Relaxed structures from a DFT study of interstitial C near the interface of SiO2 on the polar faces of 4H-SiC (model 3)

They can include metastable forms and reference structures, such as a clean host or a free molecule. Learned potentials proposed many of the starting structures, and made any amorphous part.

A periodic cell (C92H8O62Si119, charge +1, net moment 1 μB), relaxed in r2SCAN:
281
Lattice="11.0972 0 0 -0.4268 11.089 0 -0.2774 0.1456 26.3739" pbc="T T T"
C 4.132 4.498 0.595
C 3.276 7.487 0.579
C 0.044 0.052 0.742
C 8.039 0.787 0.661
C 5.035 1.525 0.689
C 1.965 2.184 0.743
C 10.134 3.012 0.722
C 7.143 3.764 0.669
C 1.158 5.221 0.736
C 5.516 9.645 0.667
C 9.302 5.966 0.79
C 6.317 6.708 0.753
C 0.336 8.172 0.785
C 8.515 8.983 0.814
C 2.421 10.41 0.837
Si 3.722 2.752 1.222
Si 9.777 1.262 1.265
Si 6.744 2.026 1.297
Si 0.731 3.497 1.325
Si 8.854 4.241 1.315
Si 5.856 4.98 1.295
Si 2.87 5.739 1.252
Si 8.033 7.203 1.335
Si 5.016 7.941 1.289
Si 4.195 10.884 1.271
Si -0.101 6.455 1.36
Si 2.032 8.657 1.366
Si 10.233 9.446 1.398
Si 7.179 10.184 1.36
Si 1.63 0.544 1.612
C 9.732 1.274 3.195
C 6.73 2.019 3.192
C 3.726 2.759 3.157
C 0.749 3.496 3.223
C 8.857 4.234 3.212
C 5.862 4.978 3.189
C 2.887 5.728 3.17
C -0.095 6.457 3.247
C 8.018 7.215 3.225
C 5.012 7.939 3.191
C 7.168 10.162 3.235
C 4.172 10.886 3.192
C 2.041 8.663 3.256
C 10.178 9.424 3.279
C 1.617 0.542 3.405
Si 6.304 0.297 3.839
Si 8.441 2.507 3.829
Si 5.439 3.253 3.81
Si 2.46 3.998 3.817
Si 7.579 5.473 3.83
Si 4.586 6.213 3.82
Si 6.726 8.431 3.839
Si 3.745 9.167 3.85
Si 3.347 1.046 3.875
Si 0.312 1.791 3.897
Si 10.567 4.733 3.852
Si 1.612 6.94 3.861
Si 9.728 7.694 3.871
Si 0.769 9.884 3.935
Si 8.881 10.651 3.864
C 6.302 0.292 5.739
C 8.437 2.509 5.735
C 5.443 3.252 5.719
C 2.461 3.994 5.728
C 7.578 5.472 5.733
C 4.587 6.213 5.724
C 6.723 8.426 5.739
C 3.329 1.041 5.768
C 0.319 1.784 5.783
C 10.572 4.734 5.753
C 1.611 6.945 5.759
C 9.719 7.691 5.768
C 3.741 9.17 5.751
C 0.76 9.898 5.813
C 8.868 10.646 5.762
Si 6.725 2.018 6.347
Si 5.866 4.981 6.343
Si 1.609 0.55 6.396
Si 9.712 1.282 6.38
Si 3.741 2.769 6.362
Si 0.756 3.509 6.379
Si 8.863 4.239 6.354
Si 2.886 5.714 6.364
Si -0.097 6.459 6.381
Si 8.007 7.197 6.362
Si 5.016 7.933 6.36
Si 2.041 8.665 6.395
Si 10.141 9.413 6.403
Si 7.157 10.147 6.366
Si 4.173 10.891 6.373
C 6.721 2.014 8.239
C 8.868 4.243 8.247
C 5.861 4.982 8.239
C 1.601 0.55 8.299
C 9.714 1.277 8.264
C 3.73 2.766 8.253
C 0.757 3.505 8.278
C 2.879 5.714 8.262
C -0.096 6.466 8.279
C 8.009 7.199 8.255
C 5.011 7.93 8.256
C 2.033 8.668 8.289
C 10.139 9.418 8.301
C 7.157 10.14 8.265
C 4.163 10.888 8.263
Si 7.151 3.749 8.837
Si 10.984 0.055 8.929
Si 8.011 0.781 8.872
Si 5.003 1.534 8.868
Si 2.036 2.278 8.918
Si 10.143 2.997 8.881
Si 4.151 4.482 8.882
Si 1.175 5.229 8.909
Si 9.291 5.976 8.881
Si 6.304 6.709 8.868
Si 3.307 7.429 8.898
Si 0.322 8.191 8.924
Si 8.44 8.91 8.918
Si 5.444 9.654 8.877
Si 2.456 10.397 8.899
C 7.148 3.752 10.707
C 8.008 0.773 10.762
C 4.991 1.535 10.763
C 2.035 2.281 10.842
C 10.139 2.987 10.773
C 4.14 4.481 10.783
C 1.164 5.228 10.82
C 9.3 5.982 10.777
C 6.306 6.714 10.764
C 3.297 7.42 10.806
C 0.322 8.205 10.844
C 8.447 8.901 10.844
C 5.439 9.649 10.773
C 2.452 10.396 10.797
C 10.977 0.062 10.854
Si 6.719 2.022 11.296
Si 8.863 4.242 11.312
Si 5.863 4.981 11.316
Si 1.605 0.544 11.433
Si 0.723 3.502 11.435
Si -0.098 6.478 11.444
Si 5.007 7.919 11.376
Si 2.04 8.673 11.428
Si 7.154 10.139 11.389
Si 4.164 10.893 11.367
Si 9.676 1.294 11.466
Si 3.751 2.776 11.468
Si 2.866 5.695 11.454
Si 8.009 7.162 11.454
Si 10.142 9.433 11.508
C 6.712 2.002 13.115
C 8.879 4.256 13.133
C 5.842 4.993 13.14
C 1.618 0.551 13.319
C 0.685 3.502 13.344
C 4.997 7.893 13.287
C 2.066 8.676 13.349
C 7.138 10.119 13.268
C 4.179 10.894 13.267
C 2.862 5.679 13.407
C -0.077 6.497 13.353
C 7.996 7.127 13.419
C 9.639 1.307 13.456
C 3.777 2.79 13.475
C 10.15 9.456 13.488
Si 6.323 0.337 13.773
Si 3.792 9.172 13.831
Si 3.344 1.039 13.919
Si 0.3 1.752 13.931
Si 8.278 2.665 13.893
Si 5.639 3.307 13.912
Si 10.477 4.788 13.869
Si 7.521 5.27 13.905
Si 4.613 6.135 13.875
Si 6.703 8.385 13.857
Si 2.375 3.952 14.028
Si 1.633 6.963 14.005
Si 9.71 7.685 14.03
Si 0.826 9.932 14.004
Si 8.773 10.653 14.034
C 7.15 3.739 15.133
O 6.408 0.516 15.402
O 10.076 5.048 15.457
O 4.83 5.973 15.495
H 9.728 7.688 15.513
O 6.479 8.378 15.479
O 3.419 0.818 15.565
O 0.49 1.659 15.568
O 1.272 9.95 15.636
O 2.016 3.812 15.672
O 1.762 7.115 15.652
O 3.948 9.373 15.711
O 8.414 10.617 15.669
H 7.155 3.738 16.219
Si 2.659 10.496 16.268
Si 1.006 2.833 16.541
Si 7.082 11.105 16.48
Si 5.422 8.835 16.587
Si 10.356 4.96 17.042
Si 4.664 6.047 17.095
O 10.732 3.402 17.23
Si 1.824 6.657 17.21
O 6.194 10.017 17.354
O 7.921 1.204 17.46
O 0.579 5.73 17.504
O 3.143 5.787 17.498
O 5.015 7.599 17.512
O 5.546 4.942 17.842
O 2.826 10.596 17.825
O 9.252 5.636 18.007
C 1.875 2.301 18.125
O 1.81 7.827 18.328
O 7.129 3.228 18.949
Si 7.652 1.699 18.961
O 1.951 3.018 19.061
Si 5.809 4.125 19.223
O 10.548 7.678 19.413
Si 2.676 10.52 19.45
Si 9.639 6.322 19.46
O 6.561 0.744 19.698
O 4.594 3.155 19.657
Si 0.963 8.215 19.681
O 9.052 1.606 19.766
O 1.237 9.825 19.779
O 3.903 9.545 19.866
O 3.224 0.876 20.144
O 8.227 6.748 20.084
O 10.428 5.179 20.309
O 6.079 5.211 20.378
O 5.917 7.861 20.522
Si 3.935 2.194 20.803
Si 6.822 6.566 20.843
Si 4.828 8.933 21.048
O 1.436 7.614 21.116
Si 6.337 0.63 21.318
Si 9.125 1.682 21.379
O 5.117 1.591 21.737
O 5.617 10.18 21.729
O 2.999 3.054 21.784
O 9.49 3.181 21.806
Si 10.401 4.508 21.787
O 10.182 0.637 21.995
O 7.682 1.23 21.982
O 2.869 5.71 22.081
O 3.852 8.16 22.061
Si 2.517 7.281 22.286
O 0.751 4.182 22.392
O 7.126 6.401 22.422
Si 2.349 4.271 22.615
O 9.671 5.572 22.741
O 8.749 9.63 23.252
Si 8.302 5.992 23.448
Si 9.52 11.047 23.441
O 2.034 7.601 23.835
O -0.112 11 24.116
O 2.727 4.207 24.205
O 8.71 7.274 24.325
Si 8.076 8.732 24.423
O 9.049 0.837 24.451
O 7.835 4.882 24.497
O 6.468 8.601 24.52
O 5.314 4.169 24.596
O 5.987 11.089 24.65
O 7.137 2.421 24.657
O 3.973 9.119 24.679
O 4.093 6.421 24.755
Si 3.176 7.741 25.041
Si 3.941 4.837 25.102
Si 7.61 0.987 25.179
Si 6.784 3.877 25.188
Si 5.404 9.667 25.184
Si 0.833 0.387 25.56
O 1.371 1.962 25.697
O 8.548 9.443 25.789
O 1.756 10.542 25.786
H 4.766 1.652 25.963
H 9.888 3.182 25.997
H 0.826 5.36 26.011
H 6.059 6.852 26.032
H 9.06 6.124 26.076
H 0.057 8.329 26.061

A periodic cell (C92H8O62Si119), relaxed in r2SCAN:
281
Lattice="11.0972 0 0 -0.4268 11.089 0 -0.2774 0.1456 26.3739" pbc="T T T"
C 4.121 4.511 0.616
C 3.275 7.495 0.576
C 0.041 0.061 0.739
C 8.034 0.8 0.655
C 5.027 1.535 0.69
C 1.96 2.193 0.744
C 10.129 3.022 0.716
C 7.128 3.774 0.661
C 1.154 5.231 0.737
C 5.509 9.657 0.661
C 9.296 5.975 0.778
C 6.313 6.719 0.751
C 0.333 8.181 0.782
C 8.512 8.993 0.81
C 2.418 10.418 0.836
Si 3.715 2.762 1.232
Si 9.773 1.272 1.263
Si 6.736 2.036 1.297
Si 0.726 3.507 1.325
Si 8.845 4.25 1.305
Si 5.849 4.993 1.301
Si 2.863 5.752 1.264
Si 8.029 7.213 1.332
Si 5.013 7.952 1.288
Si 4.19 10.894 1.274
Si -0.106 6.465 1.358
Si 2.029 8.666 1.365
Si 10.23 9.455 1.398
Si 7.175 10.195 1.355
Si 1.626 0.553 1.613
C 9.729 1.282 3.189
C 6.727 2.028 3.187
C 3.722 2.767 3.159
C 0.746 3.505 3.219
C 8.853 4.243 3.202
C 5.859 4.988 3.189
C 2.882 5.739 3.174
C -0.099 6.466 3.242
C 8.016 7.223 3.219
C 5.009 7.949 3.187
C 7.165 10.171 3.228
C 4.169 10.894 3.19
C 2.039 8.671 3.253
C 10.177 9.432 3.275
C 1.614 0.549 3.403
Si 6.301 0.304 3.84
Si 8.439 2.515 3.826
Si 5.437 3.262 3.812
Si 2.457 4.008 3.821
Si 7.576 5.482 3.829
Si 4.583 6.223 3.825
Si 6.723 8.439 3.839
Si 3.344 1.054 3.879
Si 0.311 1.799 3.898
Si 10.563 4.742 3.85
Si 1.608 6.951 3.866
Si 9.725 7.702 3.871
Si 3.742 9.175 3.853
Si 0.767 9.892 3.938
Si 8.879 10.659 3.864
C 6.301 0.298 5.734
C 8.436 2.516 5.726
C 5.442 3.26 5.713
C 2.462 4.005 5.726
C 10.571 4.743 5.746
C 7.577 5.48 5.726
C 4.586 6.221 5.723
C 6.72 8.432 5.734
C 3.329 1.049 5.766
C 0.32 1.791 5.778
C 1.61 6.955 5.759
C 9.719 7.699 5.763
C 3.739 9.177 5.75
C 0.761 9.905 5.812
C 8.868 10.651 5.757
Si 6.723 2.026 6.345
Si 5.866 4.988 6.345
Si 1.611 0.556 6.4
Si 9.712 1.288 6.378
Si 3.742 2.778 6.365
Si 0.757 3.518 6.379
Si 8.863 4.247 6.351
Si 2.887 5.725 6.372
Si -0.097 6.468 6.385
Si 8.006 7.204 6.363
Si 5.013 7.94 6.368
Si 2.041 8.673 6.407
Si 10.142 9.418 6.407
Si 7.155 10.152 6.366
Si 4.171 10.897 6.38
C 6.719 2.021 8.228
C 3.734 2.775 8.247
C 8.87 4.25 8.233
C 5.862 4.988 8.232
C 8.011 7.205 8.248
C 1.605 0.555 8.294
C 9.715 1.282 8.253
C 0.761 3.516 8.269
C 2.883 5.727 8.264
C -0.092 6.477 8.276
C 5.008 7.935 8.259
C 2.035 8.677 8.297
C 10.144 9.421 8.299
C 7.154 10.141 8.254
C 4.162 10.893 8.262
Si 7.154 3.755 8.835
Si 10.988 0.059 8.927
Si 8.006 0.783 8.859
Si 5.003 1.537 8.871
Si 2.04 2.284 8.915
Si 10.145 3.005 8.871
Si 4.152 4.492 8.887
Si 1.18 5.241 8.911
Si 9.297 5.98 8.879
Si 6.306 6.714 8.869
Si 3.305 7.44 8.925
Si 0.328 8.198 8.945
Si 8.441 8.917 8.918
Si 5.442 9.658 8.887
Si 2.457 10.403 8.918
C 7.997 0.77 10.73
C 10.145 2.994 10.749
C 7.158 3.755 10.699
C 6.313 6.716 10.749
C 10.98 0.066 10.837
C 4.991 1.533 10.757
C 2.043 2.29 10.82
C 4.143 4.491 10.782
C 1.174 5.244 10.811
C 9.313 5.983 10.764
C 3.294 7.435 10.839
C 8.451 8.906 10.832
C 5.437 9.65 10.775
C 2.452 10.406 10.814
C 0.333 8.211 10.868
Si 6.718 2.021 11.286
Si 8.877 4.247 11.312
Si 5.871 4.986 11.311
Si 1.604 0.562 11.438
Si 9.661 1.293 11.419
Si 0.738 3.516 11.406
Si 8.02 7.16 11.436
Si 5.018 7.92 11.402
Si 7.15 10.14 11.389
Si 4.166 10.891 11.402
Si 3.759 2.779 11.466
Si 2.869 5.703 11.482
Si -0.091 6.478 11.463
Si 2.045 8.7 11.504
Si 10.145 9.439 11.515
C 6.713 1.999 13.097
C 8.905 4.256 13.136
C 5.855 4.99 13.128
C 1.604 0.596 13.316
C 9.604 1.3 13.338
C 0.709 3.519 13.281
C 5.023 7.885 13.281
C 7.135 10.115 13.264
C 4.184 10.884 13.294
C 3.793 2.784 13.439
C -0.071 6.486 13.38
C 8.024 7.113 13.363
C 2.073 8.729 13.45
C 2.861 5.68 13.451
C 10.147 9.464 13.477
Si 6.319 0.336 13.78
Si 0.229 1.798 13.828
Si 6.74 8.357 13.845
Si 3.355 1.034 13.927
Si 8.283 2.655 13.86
Si 5.645 3.303 13.892
Si 10.519 4.753 13.887
Si 7.536 5.268 13.885
Si 4.632 6.138 13.879
Si 2.386 3.906 14.043
Si 1.633 6.997 14.038
Si 9.711 7.685 14.016
Si 3.848 9.163 13.991
Si 8.774 10.666 13.996
Si 0.791 10.011 14.078
C 7.163 3.73 15.113
O 6.44 0.555 15.399
O 0.053 1.864 15.434
O 10.245 4.802 15.52
O 4.871 5.922 15.493
H 9.698 7.649 15.499
O 6.72 8.262 15.472
O 3.401 0.875 15.559
O 4.226 9.125 15.629
O 8.456 10.687 15.634
O 2.059 3.594 15.664
O 1.699 7.19 15.68
O 0.954 10.31 15.72
H 7.172 3.721 16.199
Si 1.103 2.492 16.517
Si 5.568 8.737 16.505
Si 7.109 11.105 16.457
Si 2.212 0.39 16.569
Si 10.558 4.773 17.101
Si 4.726 6.041 17.089
Si 1.831 6.752 17.226
O 6.307 9.951 17.292
O 7.912 1.202 17.47
O 0.004 3.283 17.477
O 0.647 5.748 17.534
O 3.185 5.937 17.491
O 5.271 7.512 17.52
O 5.451 4.824 17.854
O 2.46 10.86 17.898
O 9.364 5.4 18.014
O 1.767 7.881 18.386
C 2.181 3.551 18.676
Si 7.623 1.671 18.966
O 7.083 3.194 19.015
Si 5.75 4.076 19.256
Si 9.606 6.228 19.414
O 10.487 7.611 19.406
Si 2.499 10.598 19.489
O 1.899 4.143 19.593
O 6.535 0.707 19.702
Si 0.879 8.199 19.719
O 9.021 1.588 19.782
O 4.56 3.093 19.758
O 3.802 9.669 19.84
O 8.135 6.67 19.9
O 1.123 9.808 19.904
O 3.019 0.954 20.244
O 5.994 5.197 20.389
O 10.358 5.163 20.388
O 5.823 7.846 20.425
Si 6.767 6.572 20.743
Si 3.9 2.148 20.916
Si 4.743 8.935 20.954
O 1.331 7.559 21.151
Si 6.32 0.557 21.314
Si 9.089 1.656 21.39
O 5.602 10.104 21.693
O 5.078 1.469 21.784
O 9.427 3.151 21.849
Si 10.349 4.472 21.844
O 3.021 3.039 21.924
O 10.179 0.638 21.996
O 7.657 1.162 21.992
O 3.77 8.156 21.971
O 2.819 5.693 22.118
O 7.164 6.483 22.315
Si 2.46 7.268 22.28
O 0.71 4.128 22.424
Si 2.301 4.266 22.679
O 9.639 5.51 22.837
O 8.751 9.64 23.248
Si 8.245 6.026 23.419
Si 9.524 11.053 23.442
O 2.033 7.602 23.845
O -0.108 11.009 24.115
O 2.639 4.249 24.277
O 8.689 7.29 24.303
Si 8.072 8.75 24.418
O 9.051 0.838 24.454
O 7.653 4.978 24.466
O 6.465 8.627 24.52
O 7.181 2.456 24.643
O 5.222 4.069 24.618
O 5.975 11.117 24.648
O 3.976 9.115 24.663
O 4.103 6.41 24.758
Si 3.183 7.737 25.038
Si 3.902 4.834 25.132
Si 7.609 1.008 25.174
Si 6.725 3.883 25.182
Si 5.396 9.688 25.18
Si 0.833 0.393 25.562
O 1.371 1.969 25.697
O 8.554 9.449 25.785
O 1.756 10.55 25.784
H 4.752 1.663 25.964
H 9.887 3.188 25.991
H 0.827 5.371 26.012
H 6.056 6.859 26.031
H 9.055 6.139 26.063
H 0.055 8.339 26.058

A periodic cell (C92H8O62Si119, charge -3, net moment 1 μB), relaxed in r2SCAN:
281
Lattice="11.0972 0 0 -0.4268 11.089 0 -0.2774 0.1456 26.3739" pbc="T T T"
C 8.036 0.799 0.642
C 4.112 4.509 0.601
C 3.274 7.492 0.564
C 0.037 0.058 0.732
C 5.02 1.532 0.679
C 1.954 2.193 0.732
C 10.127 3.019 0.706
C 7.117 3.77 0.656
C 1.151 5.229 0.724
C 6.307 6.718 0.745
C 5.511 9.653 0.652
C 9.29 5.973 0.767
C 0.331 8.18 0.773
C 8.508 8.991 0.803
C 2.416 10.418 0.826
Si 3.709 2.761 1.218
Si 9.769 1.272 1.257
Si 6.734 2.025 1.296
Si 0.722 3.508 1.32
Si 8.84 4.245 1.3
Si 5.84 4.993 1.294
Si 2.86 5.752 1.255
Si 8.024 7.21 1.325
Si 5.006 7.953 1.282
Si 7.168 10.2 1.348
Si 4.194 10.887 1.272
Si -0.108 6.46 1.35
Si 2.034 8.661 1.358
Si 10.228 9.453 1.392
Si 1.623 0.553 1.604
C 3.722 2.764 3.144
C 9.73 1.279 3.182
C 6.727 2.024 3.18
C 0.747 3.501 3.212
C 8.853 4.239 3.193
C 5.857 4.982 3.179
C 2.883 5.735 3.166
C -0.099 6.461 3.232
C 8.018 7.217 3.209
C 5.013 7.944 3.182
C 2.041 8.666 3.243
C 7.169 10.165 3.222
C 4.169 10.89 3.181
C 10.179 9.429 3.265
C 1.616 0.548 3.391
Si 6.3 0.304 3.821
Si 8.437 2.514 3.814
Si 5.441 3.254 3.806
Si 2.462 4.002 3.811
Si 10.563 4.738 3.838
Si 7.577 5.473 3.821
Si 4.588 6.217 3.815
Si 6.73 8.433 3.832
Si 3.745 9.173 3.837
Si 3.353 1.05 3.87
Si 0.314 1.795 3.889
Si 1.61 6.947 3.853
Si 9.727 7.698 3.862
Si 0.775 9.888 3.925
Si 8.882 10.653 3.855
C 6.313 0.293 5.72
C 8.448 2.51 5.717
C 5.453 3.254 5.706
C 2.472 3.997 5.718
C 10.582 4.736 5.737
C 7.589 5.474 5.718
C 4.598 6.213 5.714
C 1.622 6.946 5.748
C 6.734 8.426 5.726
C 3.753 9.169 5.737
C 8.881 10.648 5.747
C 3.341 1.044 5.756
C 0.331 1.786 5.77
C 9.73 7.693 5.753
C 0.774 9.9 5.797
Si 6.733 2.021 6.339
Si 8.871 4.24 6.347
Si 5.876 4.98 6.341
Si 1.622 0.551 6.392
Si 9.723 1.285 6.372
Si 3.752 2.772 6.361
Si 0.766 3.511 6.376
Si 2.898 5.715 6.365
Si -0.087 6.461 6.377
Si 8.017 7.197 6.358
Si 5.026 7.932 6.358
Si 2.052 8.666 6.394
Si 10.155 9.414 6.394
Si 7.166 10.149 6.353
Si 4.183 10.891 6.367
C 9.721 1.28 8.247
C 6.725 2.016 8.222
C 3.737 2.769 8.243
C 8.874 4.242 8.227
C 5.867 4.979 8.226
C 8.018 7.197 8.24
C 5.016 7.926 8.245
C 7.159 10.14 8.236
C 4.168 10.886 8.247
C 1.61 0.55 8.283
C 0.763 3.508 8.265
C 2.888 5.715 8.257
C -0.087 6.467 8.266
C 2.041 8.667 8.28
C 10.153 9.417 8.277
Si 7.159 3.752 8.838
Si 10.992 0.054 8.919
Si 8.013 0.779 8.855
Si 5.006 1.531 8.865
Si 2.042 2.278 8.917
Si 10.146 3.003 8.882
Si 4.161 4.484 8.895
Si 1.184 5.232 8.911
Si 9.301 5.97 8.881
Si 6.311 6.702 8.868
Si 3.312 7.43 8.912
Si 0.332 8.19 8.93
Si 8.448 8.918 8.899
Si 5.45 9.651 8.872
Si 2.462 10.395 8.903
C 8.006 0.768 10.721
C 4.989 1.526 10.744
C 7.16 3.751 10.7
C 6.317 6.7 10.741
C -0.115 0.06 10.821
C 2.04 2.281 10.82
C 10.14 2.995 10.762
C 4.153 4.481 10.79
C 1.175 5.231 10.806
C 9.313 5.973 10.76
C 3.301 7.419 10.814
C 0.334 8.202 10.844
C 8.457 8.913 10.787
C 5.445 9.64 10.752
C 2.453 10.393 10.791
Si 6.72 2.015 11.277
Si 1.602 0.547 11.43
Si 9.671 1.289 11.435
Si 0.734 3.507 11.425
Si 8.864 4.245 11.357
Si 5.886 4.975 11.355
Si 8.026 7.171 11.426
Si 5.027 7.904 11.385
Si 7.16 10.135 11.371
Si 4.17 10.879 11.378
Si 3.755 2.771 11.482
Si 2.872 5.689 11.479
Si -0.093 6.471 11.456
Si 2.052 8.678 11.473
Si 10.141 9.433 11.496
C 6.709 1.981 13.071
C 8.883 4.248 13.18
C 5.862 4.966 13.171
C 7.141 10.115 13.239
C 1.602 0.563 13.303
C 0.703 3.509 13.304
C 8.035 7.156 13.284
C 5.031 7.869 13.252
C 4.183 10.865 13.252
C 9.625 1.291 13.354
C 2.858 5.664 13.429
C -0.07 6.485 13.36
C 2.087 8.691 13.393
C 3.773 2.763 13.453
C 10.154 9.456 13.454
Si 6.315 0.322 13.747
Si 6.755 8.349 13.81
Si 3.347 1.002 13.905
Si 0.252 1.78 13.862
Si 8.259 2.631 13.896
Si 5.651 3.263 13.928
Si 10.498 4.763 13.885
Si 4.631 6.123 13.863
Si 3.856 9.142 13.944
Si 1.639 6.975 14.023
Si 9.69 7.68 13.973
Si 0.811 9.953 14.026
Si 8.777 10.662 13.986
Si 2.373 3.905 14.073
Si 7.531 5.273 14.055
C 7.118 3.554 15.149
O 6.395 0.488 15.37
O 6.707 8.281 15.441
O 3.39 0.787 15.515
O 0.187 1.811 15.479
O 10.23 4.909 15.509
O 4.78 5.943 15.484
H 9.667 7.649 15.457
O 4.217 9.112 15.58
O 8.441 10.7 15.626
O 2.007 3.675 15.708
O 1.742 7.149 15.666
O 1.065 10.082 15.659
H 7.144 3.619 16.229
Si 7.08 11.104 16.438
Si 5.551 8.742 16.478
Si 0.985 2.66 16.623
Si 2.004 11.095 16.579
Si 10.471 4.939 17.098
Si 4.698 6.05 17.078
Si 1.842 6.765 17.238
O 6.302 9.94 17.282
O 7.828 1.219 17.453
O -0.163 3.448 17.488
O 3.174 5.921 17.545
O 5.254 7.52 17.496
C 1.649 1.301 17.581
O 0.606 5.835 17.558
O 5.482 4.839 17.791
O 2.855 10.427 17.784
O 9.296 5.611 18.003
O 1.774 7.899 18.377
O 1.878 1.136 18.883
Si 7.58 1.693 18.954
O 7.062 3.226 19.046
Si 5.73 4.14 19.224
Si 9.605 6.362 19.433
O 10.511 7.712 19.447
Si 2.465 10.768 19.382
O 6.498 0.755 19.723
O 9.003 1.564 19.729
O 4.488 3.219 19.711
Si 0.928 8.299 19.709
O 1.108 9.892 19.847
O 3.664 9.576 19.885
O 8.156 6.801 19.989
O 5.981 5.32 20.301
O 10.348 5.233 20.355
O 3.506 0.78 20.497
O 5.856 7.998 20.498
Si 6.741 6.677 20.75
Si 4 2.237 20.93
Si 4.667 9.029 20.979
O 1.372 7.646 21.151
Si 6.296 0.679 21.346
Si 9.124 1.628 21.33
O 5.429 10.269 21.747
O 5.313 1.872 21.835
O 9.46 3.139 21.753
Si 10.33 4.491 21.785
O 2.976 3.071 21.864
O 10.225 0.641 21.975
O 7.733 1.096 21.979
O 2.803 5.722 22.088
O 3.836 8.141 22.06
O 7.09 6.476 22.33
Si 2.482 7.307 22.276
O 0.688 4.184 22.394
Si 2.284 4.295 22.639
O 9.566 5.47 22.8
O 8.754 9.644 23.233
Si 8.197 6.022 23.402
Si 9.527 11.06 23.416
O 2.03 7.599 23.852
O -0.114 11.001 24.11
O 2.628 4.264 24.241
O 8.687 7.29 24.264
O 9.055 0.835 24.44
Si 8.075 8.752 24.402
O 7.615 5.002 24.482
O 6.469 8.639 24.506
O 7.201 2.466 24.635
O 5.204 4.042 24.611
O 5.973 11.127 24.645
O 4.11 6.405 24.748
O 3.975 9.12 24.667
Si 3.189 7.734 25.033
Si 3.89 4.829 25.116
Si 7.615 1.011 25.165
Si 6.708 3.879 25.183
Si 5.396 9.692 25.175
Si 0.823 0.391 25.556
O 1.354 1.969 25.682
O 8.562 9.435 25.775
O 1.75 10.554 25.772
H 4.745 1.66 25.954
H 9.886 3.185 25.981
H 0.823 5.368 25.999
H 6.053 6.859 26.025
H 0.052 8.34 26.05
H 9.047 6.137 26.051
